DFT results

Pb4SnS3Se2 in Imm2 by MVS (remark: doubtful: the gap is so narrow that the bands may be crossed or inverted) => calculated E_g 0.1 eV